Computed values

With r²SCAN+rVV10, we obtain for the antipolar Pbca phase of HfO2 with 3.12% cation-site Sc and 1.56% anion-site H substitution (fully relaxed, single Hf31ScO63H SQS) an effective coordination number of hydrogen of 3.0 and a mean bond distance of H to its bonded neighbours of 2.177 angstrom.